{"compound": "Ba3SrY2Sb2O12", "space_group": "R3", "system": "holes", "method": "r2SCAN + SOC", "highest power factor over relaxation time (300 K) [×10¹⁰ W/(m K² s)]": 29, "highest power factor over relaxation time (600 K) [×10¹⁰ W/(m K² s)]": 42, "highest power factor over relaxation time (900 K) [×10¹⁰ W/(m K² s)]": 47}